Relaxed structures from a DFT study of N on O's site at the threading mixed (a+c) dislocation in ZnO (P63mc)

They can include metastable forms and reference structures, such as a clean host or a free molecule. Learned potentials proposed many of the starting structures, and made any amorphous part.

The defect in the dipole's cell (NO335Zn336, charge -1), relaxed in r2SCAN:
672
Lattice="19.4025 -19.5811 2.2742 19.1206 19.5811 -3.3933 0 0 10.4225" pbc="T T T"
O 17.097 12.111 -2.032
O 20.344 12.121 -2.016
O 23.547 12.126 -2.009
O 15.593 15.001 -1.97
Zn 28.361 7.481 -1.761
O 18.887 14.924 -1.843
O 22.13 14.931 -1.837
Zn 13.822 10.29 -1.668
Zn 26.723 10.246 -1.616
O 17.65 17.727 -1.615
O 20.868 17.719 -1.614
Zn 15.472 13.072 -1.475
Zn 26.884 4.741 -1.358
Zn 25.148 7.488 -1.434
Zn 17.047 10.205 -1.443
Zn 23.487 10.251 -1.406
Zn 25.166 13.05 -1.413
Zn 18.698 7.451 -1.324
Zn 21.946 7.487 -1.295
Zn 20.279 10.231 -1.298
Zn 18.737 13.001 -1.319
Zn 21.933 13.025 -1.303
Zn 17.253 15.816 -1.191
Zn 20.517 4.682 -1.109
Zn 23.735 4.689 -1.149
Zn 20.513 15.816 -1.141
Zn 35.745 0.894 -0.972
Zn 32.541 1.28 -0.95
Zn 28.884 2.093 -1.021
Zn 25.752 1.916 -0.903
Zn 19.269 18.612 -0.895
Zn 19.359 1.912 -0.819
Zn 22.558 1.908 -0.83
Zn 30.662 -0.539 -0.739
O 32.914 4.761 -0.651
Zn 21.329 -0.885 -0.48
Zn 24.528 -0.885 -0.51
Zn 27.7 -0.837 -0.524
O 8.451 1.938 -0.514
O 11.649 1.881 -0.531
Zn 34.6 3.746 -0.423
O 7.218 4.705 -0.283
Zn 26.583 -3.664 -0.163
Zn 13.011 0.558 -0.216
O 31.692 -4.399 -0.134
O 10.546 4.622 -0.124
O 9.023 7.478 -0.08
Zn 29.872 -3.545 0.028
Zn 3.648 0.909 0.03
Zn 6.846 0.925 0.012
Zn 10.026 0.871 0
O 29.888 4.756 0.039
O 10.683 10.323 0.057
Zn 28.385 -6.427 0.158
Zn 17.033 -3.743 0.161
Zn 5.586 3.728 0.249
O 12.294 7.384 0.168
O 28.282 7.521 0.205
Zn 8.832 3.709 0.309
O 13.845 10.308 0.327
Zn 31.586 3.967 0.443
O 13.948 4.397 0.353
Zn 7.363 6.539 0.44
O 26.682 10.287 0.352
Zn 31.623 -6.324 0.463
Zn 12.123 3.569 0.515
O 15.451 7.35 0.475
O 25.138 7.472 0.534
O 17.012 10.221 0.538
O 15.501 13.115 0.514
O 12.348 -4.734 0.65
O 26.862 4.7 0.608
Zn 10.591 6.467 0.605
Zn 29.948 6.618 0.631
N 20.272 10.243 0.618
O 23.518 10.27 0.561
O 25.12 13.111 0.56
Zn 15.581 -6.581 0.701
O 33.829 -1.726 0.673
O 18.69 7.373 0.654
O 21.976 7.418 0.675
O 18.705 13.096 0.656
O 21.933 13.116 0.668
O 10.744 -7.497 0.81
O 17.239 4.531 0.771
O 23.754 4.63 0.825
Zn 12.225 9.28 0.792
Zn 28.339 9.374 0.82
O 17.255 15.901 0.796
O 20.489 15.902 0.841
Zn 33.333 -3.647 0.871
O 20.533 4.617 0.873
Zn 13.819 6.323 0.935
Zn 14.007 -9.359 0.957
O 35.757 0.996 1.012
O 32.57 1.353 1.022
O 28.965 1.966 0.951
Zn 13.805 12.197 0.952
Zn 14.048 -3.929 1.058
O 25.796 1.845 1.08
Zn 26.782 6.593 1.088
Zn 15.391 9.26 1.058
Zn 25.127 9.343 1.118
O 19.231 18.693 1.084
O 7.589 -7.472 1.183
Zn 12.421 -6.598 1.232
O 9.296 -4.694 1.214
O 30.618 -0.567 1.214
O 16.164 1.708 1.187
O 19.377 1.826 1.167
O 22.587 1.842 1.153
Zn 28.498 3.842 1.174
Zn 17.067 6.468 1.243
Zn 18.707 9.324 1.205
Zn 21.849 9.35 1.22
Zn 20.327 12.043 1.247
Zn 17.091 12.087 1.17
Zn 23.531 12.115 1.21
Zn 15.569 14.944 1.237
Zn 20.345 6.548 1.34
Zn 23.587 6.534 1.311
Zn 10.816 -9.35 1.41
O 27.72 -0.926 1.448
Zn 35.494 -0.933 1.407
Zn 15.579 3.62 1.359
Zn 18.873 14.894 1.383
Zn 22.113 14.911 1.396
O 6.196 -4.639 1.463
O 11.328 -1.956 1.521
O 21.347 -0.963 1.503
O 24.555 -0.957 1.471
Zn 25.372 3.736 1.479
O 34.529 3.875 1.533
O 14.92 -1.387 1.561
O 18.123 -1.024 1.568
Zn 32.502 -0.64 1.584
Zn 18.902 3.734 1.55
Zn 22.16 3.743 1.574
Zn 17.636 17.664 1.612
Zn 20.845 17.679 1.618
Zn 9.242 -6.582 1.706
O 4.959 -1.834 1.745
O 8.163 -1.829 1.657
O 12.966 0.581 1.741
Zn 10.942 -3.845 1.771
O 23.358 -3.75 1.793
O 26.624 -3.745 1.829
Zn 27.455 1.004 1.791
Zn 30.694 1.493 1.795
Zn 34.229 1.956 1.821
O 20.138 -3.759 1.875
Zn 17.825 0.908 1.932
Zn 20.998 0.951 1.901
Zn 24.213 0.955 1.863
O 23.354 -14.884 1.967
O 21.906 -6.544 2.048
O 25.149 -6.533 2.016
O 29.957 -3.648 2.034
O 10.045 0.947 1.973
O 3.671 0.959 2.011
O 6.875 0.98 1.991
O 20.136 -14.893 2.05
O 21.9 -12.115 2.128
O 25.145 -12.095 2.092
O 23.569 -9.323 2.113
O 26.829 -9.296 2.149
O 28.42 -6.471 2.146
O 16.97 -3.884 2.123
Zn 7.813 -3.723 2.087
Zn 14.851 0.628 2.111
O 20.343 -9.342 2.228
O 18.697 -6.592 2.244
Zn 4.618 -3.731 2.219
Zn 22.967 -1.847 2.218
Zn 26.17 -1.837 2.212
Zn 29.4 -1.723 2.175
O 5.609 3.778 2.234
Zn 19.845 -18.703 2.348
O 16.982 -14.836 2.265
O 18.694 -12.096 2.308
Zn 19.77 -1.854 2.283
Zn 13.045 -1.457 2.344
Zn 9.82 -0.98 2.347
O 31.389 3.67 2.292
O 8.874 3.777 2.299
Zn 16.586 -1.972 2.383
Zn 6.58 -0.928 2.427
O 7.383 6.578 2.424
O 17.119 -9.334 2.505
O 31.674 -6.324 2.468
Zn 21.772 -4.641 2.539
Zn 24.992 -4.624 2.505
Zn 3.357 -0.945 2.474
O 12.203 3.669 2.521
Zn 21.767 -15.885 2.555
O 15.49 -12.083 2.648
Zn 28.286 -4.543 2.62
Zn 33.059 4.64 2.607
O 10.631 6.502 2.594
O 29.864 6.522 2.6
Zn 18.584 -15.91 2.682
Zn 23.537 -13.06 2.689
Zn 25.202 -10.233 2.743
Zn 23.541 -7.439 2.689
Zn 26.782 -7.4 2.722
O 15.493 -6.55 2.666
Zn 18.635 -4.692 2.722
Zn 11.728 1.738 2.688
Zn 2.072 1.847 2.739
Zn 5.279 1.878 2.707
Zn 8.488 1.87 2.717
Zn 20.326 -13.082 2.793
Zn 21.984 -10.267 2.789
Zn 28.437 -10.225 2.84
Zn 20.354 -7.47 2.812
O 12.261 9.283 2.79
O 28.272 9.313 2.788
O 13.926 -9.312 2.923
Zn 30.033 -7.353 2.916
O 13.85 -3.674 2.913
O 33.402 -3.571 2.878
Zn 7.237 4.674 2.942
O 13.869 6.319 2.94
Zn 17.156 -13.048 3.049
Zn 18.785 -10.259 2.984
Zn 31.593 -4.404 3.046
O 13.845 12.197 2.956
O 12.321 -12.058 3.125
Zn 17.169 -7.471 3.108
O 28.364 3.696 3.144
Zn 10.533 4.58 3.087
O 26.708 6.513 3.058
Zn 9.005 7.474 3.139
O 15.418 9.241 3.057
O 25.098 9.308 3.09
O 12.335 -6.513 3.201
Zn 15.507 -4.661 3.212
O 17.094 6.414 3.234
O 18.641 9.256 3.228
O 21.922 9.28 3.236
O 17.087 12.113 3.169
O 23.557 12.13 3.19
O 15.59 15.004 3.241
Zn 15.598 -10.251 3.334
Zn 30.054 4.694 3.286
O 20.339 6.465 3.326
O 23.551 6.465 3.288
Zn 10.651 10.331 3.272
O 20.342 12.138 3.266
O 10.744 -9.288 3.377
O 35.456 -0.855 3.384
O 15.639 3.535 3.366
Zn 12.241 7.378 3.376
O 18.883 14.937 3.371
O 22.133 14.945 3.376
Zn 13.997 -13.002 3.493
O 32.427 -0.598 3.547
O 25.297 3.642 3.454
O 18.904 3.651 3.542
Zn 13.843 4.404 3.534
Zn 28.364 7.479 3.451
Zn 13.812 10.29 3.542
Zn 14.005 -7.471 3.569
O 22.125 3.656 3.557
Zn 26.734 10.246 3.595
O 17.647 17.733 3.597
O 20.866 17.724 3.6
O 9.164 -6.508 3.675
O 10.805 -3.71 3.736
Zn 15.413 7.356 3.689
Zn 15.465 13.075 3.729
Zn 12.413 -10.221 3.783
O 24.144 0.862 3.846
O 27.364 0.899 3.78
O 30.61 1.337 3.764
O 34.223 2.086 3.796
Zn 25.154 7.483 3.78
Zn 17.018 10.213 3.751
Zn 20.277 10.228 3.774
Zn 23.514 10.26 3.786
Zn 25.174 13.052 3.791
Zn 12.51 -4.68 3.898
Zn 33.821 -1.865 3.882
O 17.782 0.829 3.909
O 20.95 0.864 3.881
Zn 26.887 4.737 3.854
Zn 18.692 7.411 3.869
Zn 21.951 7.45 3.898
Zn 18.709 13.02 3.872
Zn 21.957 13.042 3.889
Zn 17.21 4.601 3.982
Zn 17.246 15.824 4.018
Zn 10.835 -7.456 4.054
O 7.731 -3.638 4.06
O 14.773 0.572 4.071
Zn 20.516 4.671 4.097
Zn 23.74 4.677 4.064
Zn 20.512 15.821 4.071
O 4.575 -3.648 4.196
O 22.919 -1.921 4.197
O 26.127 -1.918 4.191
O 29.314 -1.876 4.166
Zn 35.744 0.897 4.239
Zn 28.884 2.091 4.191
O 19.857 -18.639 4.33
O 19.718 -1.933 4.262
O 12.96 -1.325 4.308
O 9.733 -0.886 4.334
Zn 32.541 1.28 4.261
Zn 25.754 1.911 4.309
Zn 19.267 18.616 4.316
Zn 7.619 -7.464 4.426
O 16.589 -2.101 4.36
O 6.514 -0.845 4.408
Zn 16.151 1.853 4.397
Zn 19.357 1.907 4.391
Zn 22.558 1.903 4.38
O 21.775 -15.834 4.535
Zn 9.322 -4.726 4.461
O 21.712 -4.688 4.514
O 24.961 -4.666 4.489
O 3.308 -0.868 4.453
Zn 30.662 -0.54 4.472
O 28.289 -4.593 4.62
O 32.912 4.763 4.561
O 18.571 -15.839 4.658
O 23.538 -13.022 4.668
O 25.204 -10.215 4.724
O 23.516 -7.449 4.666
O 26.791 -7.409 4.71
O 18.54 -4.755 4.69
Zn 6.183 -4.667 4.701
Zn 21.328 -0.887 4.731
Zn 24.528 -0.887 4.702
Zn 27.701 -0.839 4.688
O 2.024 1.912 4.717
O 5.237 1.939 4.686
O 8.452 1.94 4.697
O 11.651 1.882 4.681
O 20.305 -13.041 4.767
O 21.959 -10.249 4.763
O 28.464 -10.21 4.83
O 20.294 -7.485 4.781
Zn 11.247 -2.08 4.762
Zn 14.891 -1.303 4.794
Zn 18.109 -0.909 4.791
Zn 34.598 3.748 4.788
O 30.079 -7.355 4.918
Zn 8.123 -1.884 4.886
O 7.219 4.706 4.928
O 17.105 -13.004 5.014
O 18.732 -10.25 4.953
Zn 23.338 -3.681 5.02
Zn 26.582 -3.665 5.049
Zn 4.931 -1.873 4.976
Zn 13.01 0.556 4.996
Zn 18.281 -17.744 5.101
O 17.078 -7.509 5.075
O 31.691 -4.399 5.077
Zn 20.141 -3.675 5.108
O 10.549 4.624 5.088
O 9.026 7.479 5.132
Zn 23.395 -14.917 5.2
Zn 25.135 -6.48 5.247
O 15.353 -4.772 5.168
Zn 29.871 -3.545 5.239
Zn 3.649 0.913 5.242
Zn 6.848 0.927 5.223
Zn 10.027 0.871 5.211
Zn 20.201 -14.935 5.289
Zn 25.156 -12.097 5.322
O 15.516 -10.272 5.3
Zn 23.581 -9.296 5.348
Zn 21.916 -6.489 5.283
O 29.884 4.759 5.25
O 10.689 10.323 5.269
Zn 21.939 -12.121 5.366
Zn 26.816 -9.274 5.376
Zn 28.383 -6.427 5.369
Zn 17.033 -3.744 5.373
O 12.301 7.387 5.38
O 28.274 7.523 5.418
Zn 17.078 -14.898 5.511
O 13.898 -13.05 5.458
Zn 20.383 -9.318 5.469
O 13.902 -7.52 5.535
Zn 18.737 -6.536 5.489
Zn 5.587 3.73 5.461
Zn 8.834 3.711 5.52
O 13.859 10.31 5.54
Zn 18.764 -12.114 5.552
O 13.953 4.402 5.566
O 26.67 10.29 5.565
O 12.327 -10.272 5.749
Zn 17.187 -9.345 5.749
Zn 31.62 -6.323 5.674
Zn 12.126 3.572 5.728
Zn 31.583 3.971 5.655
Zn 7.365 6.54 5.652
O 15.467 7.36 5.689
O 25.122 7.481 5.749
O 17.04 10.239 5.742
O 15.5 13.118 5.721
O 26.858 4.705 5.82
Zn 10.596 6.469 5.816
Zn 29.943 6.621 5.843
O 20.277 10.243 5.774
O 23.493 10.288 5.763
O 25.123 13.113 5.767
Zn 15.58 -12.134 5.892
Zn 15.582 -6.582 5.912
O 12.348 -4.735 5.861
O 33.827 -1.725 5.884
O 18.718 7.388 5.856
O 21.949 7.429 5.876
O 18.707 13.065 5.857
O 21.94 13.09 5.868
O 10.747 -7.498 6.021
O 17.246 4.543 5.984
O 23.748 4.639 6.039
Zn 12.233 9.283 6.005
Zn 28.331 9.376 6.032
O 17.261 15.889 6.008
Zn 33.33 -3.646 6.08
O 20.533 4.616 6.083
Zn 13.828 6.329 6.146
O 20.489 15.885 6.053
Zn 14.009 -9.36 6.168
O 35.756 0.999 6.224
O 32.569 1.353 6.234
O 28.963 1.969 6.164
Zn 13.803 12.2 6.165
Zn 14.049 -3.933 6.269
O 25.794 1.849 6.293
Zn 26.771 6.598 6.299
Zn 15.405 9.269 6.272
Zn 25.112 9.353 6.33
O 19.233 18.687 6.295
Zn 12.42 -12.117 6.371
O 7.595 -7.473 6.394
Zn 12.422 -6.599 6.443
O 9.298 -4.693 6.425
O 30.617 -0.565 6.425
O 16.165 1.713 6.399
O 19.377 1.826 6.378
O 22.587 1.842 6.364
Zn 28.493 3.845 6.386
Zn 18.665 9.301 6.398
Zn 21.894 9.329 6.419
Zn 17.072 12.1 6.401
Zn 20.331 12.09 6.445
Zn 23.552 12.125 6.442
Zn 15.565 14.947 6.45
Zn 17.082 6.477 6.457
Zn 23.572 6.542 6.525
Zn 10.82 -9.351 6.622
Zn 35.49 -0.929 6.619
Zn 15.585 3.626 6.572
Zn 20.346 6.531 6.574
Zn 18.872 14.876 6.596
Zn 22.112 14.896 6.61
O 6.198 -4.636 6.673
O 11.329 -1.955 6.733
O 21.347 -0.963 6.715
O 24.555 -0.957 6.682
O 27.719 -0.925 6.659
Zn 25.368 3.741 6.691
O 34.528 3.877 6.745
O 14.922 -1.384 6.773
O 18.123 -1.024 6.779
Zn 32.5 -0.639 6.795
Zn 18.903 3.731 6.764
Zn 22.16 3.74 6.788
Zn 17.638 17.656 6.823
Zn 20.846 17.669 6.827
Zn 9.246 -6.581 6.916
O 8.164 -1.828 6.868
Zn 10.944 -3.845 6.982
O 23.358 -3.75 7.004
O 26.624 -3.745 7.04
O 4.961 -1.83 6.957
O 12.967 0.582 6.952
Zn 27.454 1.005 7.003
Zn 30.693 1.495 7.005
Zn 34.227 1.958 7.032
O 18.227 -17.669 7.077
O 20.138 -3.759 7.086
Zn 17.825 0.908 7.144
Zn 20.999 0.95 7.114
Zn 24.213 0.956 7.075
O 23.355 -14.883 7.178
O 25.149 -6.533 7.228
O 29.957 -3.647 7.245
O 10.045 0.948 7.184
O 3.671 0.961 7.223
O 6.876 0.981 7.203
O 20.136 -14.892 7.261
O 21.9 -12.115 7.339
O 25.146 -12.095 7.304
O 23.57 -9.323 7.324
O 21.907 -6.544 7.259
O 16.97 -3.884 7.334
Zn 7.816 -3.721 7.297
Zn 14.851 0.631 7.322
O 20.343 -9.342 7.439
O 26.831 -9.296 7.361
O 28.421 -6.471 7.357
Zn 4.623 -3.725 7.431
Zn 22.968 -1.847 7.43
Zn 26.17 -1.837 7.423
Zn 29.399 -1.722 7.387
O 5.609 3.779 7.445
O 16.98 -14.834 7.476
O 18.694 -12.095 7.519
O 18.696 -6.592 7.456
Zn 19.77 -1.854 7.495
O 31.388 3.672 7.503
O 8.874 3.778 7.511
Zn 19.844 -18.697 7.56
Zn 16.586 -1.972 7.595
Zn 13.046 -1.457 7.556
Zn 9.821 -0.979 7.558
Zn 6.582 -0.926 7.639
O 7.384 6.579 7.635
O 17.118 -9.334 7.717
O 31.674 -6.323 7.679
Zn 24.992 -4.623 7.717
Zn 3.357 -0.942 7.685
O 12.205 3.67 7.732
Zn 21.767 -15.883 7.766
Zn 21.772 -4.641 7.75
Zn 28.286 -4.543 7.832
Zn 33.058 4.641 7.818
O 10.633 6.504 7.805
O 29.861 6.524 7.811
Zn 18.583 -15.908 7.894
Zn 23.537 -13.059 7.901
O 15.489 -12.082 7.859
Zn 23.542 -7.439 7.9
Zn 26.783 -7.4 7.934
O 15.493 -6.55 7.877
Zn 18.635 -4.692 7.934
Zn 11.728 1.739 7.899
Zn 5.279 1.879 7.918
Zn 8.489 1.871 7.928
Zn 20.326 -13.081 8.004
Zn 21.985 -10.266 8
Zn 25.203 -10.232 7.955
Zn 20.354 -7.47 8.023
Zn 2.071 1.849 7.951
O 12.268 9.285 8.001
O 28.266 9.315 7.999
Zn 28.44 -10.225 8.052
O 13.924 -9.312 8.135
Zn 30.033 -7.352 8.128
O 13.85 -3.673 8.123
O 33.402 -3.57 8.088
O 13.874 6.322 8.15
Zn 18.785 -10.258 8.195
Zn 7.237 4.675 8.153
O 13.851 12.199 8.167
Zn 17.155 -13.047 8.26
O 12.317 -12.057 8.337
Zn 17.168 -7.471 8.319
Zn 31.592 -4.403 8.258
Zn 10.534 4.582 8.298
O 26.703 6.516 8.268
Zn 9.007 7.475 8.35
O 15.433 9.248 8.266
O 25.082 9.314 8.298
O 12.335 -6.512 8.412
Zn 15.508 -4.661 8.424
O 28.362 3.699 8.355
O 17.108 6.43 8.444
O 18.663 9.273 8.364
O 21.902 9.295 8.378
Zn 15.596 -10.25 8.545
Zn 30.052 4.695 8.497
O 23.537 6.479 8.498
Zn 10.655 10.331 8.483
O 10.738 -9.287 8.59
O 35.459 -0.86 8.596
O 15.645 3.544 8.577
O 20.34 6.481 8.552
Zn 12.244 7.379 8.587
Zn 13.994 -12.999 8.704
O 25.292 3.648 8.665
Zn 13.846 4.407 8.745
Zn 14.005 -7.47 8.781
O 32.426 -0.598 8.758
O 18.908 3.657 8.753
O 22.124 3.661 8.769
O 9.165 -6.507 8.885
O 10.806 -3.709 8.947
Zn 15.419 7.361 8.899
Zn 12.41 -10.22 8.995
O 27.362 0.901 8.991
O 30.61 1.339 8.975
O 34.225 2.083 9.007
Zn 12.51 -4.679 9.11
Zn 33.82 -1.864 9.095
O 17.783 0.833 9.121
O 20.951 0.867 9.093
O 24.143 0.865 9.057
Zn 17.217 4.615 9.194
Zn 10.836 -7.455 9.267
O 7.731 -3.638 9.27
O 14.774 0.576 9.282
O 4.571 -3.657 9.409
O 22.92 -1.92 9.409
O 26.127 -1.917 9.403
O 29.313 -1.875 9.377
O 19.856 -18.637 9.542
O 19.718 -1.932 9.473
O 12.961 -1.324 9.519
O 9.732 -0.886 9.545
Zn 7.623 -7.461 9.639
O 16.59 -2.099 9.571
O 6.512 -0.848 9.62
Zn 16.152 1.859 9.608
O 21.775 -15.833 9.746
Zn 9.323 -4.725 9.672
O 21.713 -4.688 9.725
O 24.962 -4.665 9.7
O 3.307 -0.873 9.665
O 28.29 -4.593 9.831
O 18.57 -15.837 9.869
O 23.538 -13.021 9.879
O 25.205 -10.215 9.936
O 23.516 -7.449 9.878
O 26.792 -7.409 9.921
O 18.54 -4.754 9.901
Zn 6.186 -4.665 9.914
O 2.024 1.909 9.928
O 5.235 1.937 9.898
O 20.305 -13.04 9.978
O 21.959 -10.248 9.974
O 28.466 -10.209 10.041
O 20.294 -7.484 9.992
Zn 11.248 -2.078 9.973
Zn 14.892 -1.299 10.005
Zn 18.11 -0.906 10.002
O 30.082 -7.354 10.13
Zn 8.123 -1.884 10.098
O 17.104 -13.003 10.225
O 18.732 -10.249 10.164
Zn 23.338 -3.68 10.231
Zn 4.929 -1.878 10.187
Zn 18.28 -17.742 10.312
O 17.077 -7.508 10.287
Zn 20.141 -3.674 10.319
Zn 23.395 -14.917 10.411
O 15.352 -4.771 10.379
Zn 20.201 -14.934 10.501
Zn 25.157 -12.097 10.533
O 15.515 -10.271 10.511
Zn 21.916 -6.489 10.495
Zn 25.136 -6.48 10.458
Zn 21.94 -12.12 10.577
Zn 23.582 -9.296 10.559
Zn 26.818 -9.273 10.587
Zn 17.078 -14.896 10.722
O 13.897 -13.049 10.669
Zn 20.383 -9.317 10.68
O 13.901 -7.519 10.746
Zn 18.736 -6.535 10.7
Zn 18.764 -12.113 10.763
O 12.324 -10.27 10.961
Zn 17.187 -9.344 10.96
Zn 15.579 -12.133 11.104
Zn 12.419 -12.116 11.582
O 18.228 -17.672 12.288
